* monoclinic CuCaF3 (P2/m): PET-MAD-S 1.6 (machine-learned potential) (remark: without LO-TO splitting) ω_max(Γ) 560 cm-1
* monoclinic ordered BiSbSe1.5Te1.5 (Cm): PET-MAD-S 1.6+D3(BJ) (machine-learned potential) (remark: without LO-TO splitting) ω_max(Γ) 183 cm-1
* CuAu-ordered Ga0.5Al0.5N: PBE+D3(BJ) (remark: without LO-TO splitting) ω_max(Γ) 688 cm-1
* orthorhombic TaCrO4 (Cmmm), -3% biaxial strain in the (001) plane, other dimensions held: DFT-PBE (remark: without LO-TO splitting) ω_max(Γ) 840 cm-1